Computed values

CsAg2I3 (Cmcm), neutral I-on-Ag antisite defect, supercell size: 24 atoms, reference: pure elements by DFT (r2SCAN) (remark: doubtful: it includes the strain energy of another functional's geometry) => formation energy 0.70 eV